{"compound": "F-terminated Si(100)-(2×1) (one F per dimer atom)", "system": "one impact of a neutral 25 eV Ar atom, incident along the normal, on a line that passes 1.28 Å from F 1.5 Å above the top and 1.26 Å from Si at the top, slab at 0 K", "method": "DFT (r2SCAN)", "remark": "not checked against measurements; one trajectory, not a mean", "total-energy difference, final state (relaxed slab, departed species at rest) minus initial state (undisturbed slab, free projectile) [eV]": 1.77}